Simulation summary

chromium iron gallium nitride Cr2FeGaN (P4/mmm) by r2SCAN meta-GGA -> maximum atom-resolved spin moment 2.331 Bohr magnetons
CoCuAl (P21/m), (100) surface, 3.8 Å film by r2SCAN meta-GGA -> calculated band gap E_g 0.0 eV
intermetallic Pd8Cu3 (C2/m) by vdW-DF-cx -> electronic DOS in a window of about ±0.4 eV centered on the Fermi energy 1.239 states/eV per atom
SnP2O6F2 (P-3) by HLE17 (remark: doubtful) -> hole effective mass (harmonic mean over directions) 4.491 m0